Computed values

HSE06@PBE gives ordered Hf₀.₅Zr₀.₅Se₂ (P-3m1) (+1.5% biaxial strain parallel to (0001)) a calculated minimum vertical band gap of 1.890 eV. HSE06@PBE gives Ca₂NH (P-3m1) (+1.5% shear deformation between [11-20] and [1-100]) a calculated minimum vertical band gap of 2.849 eV.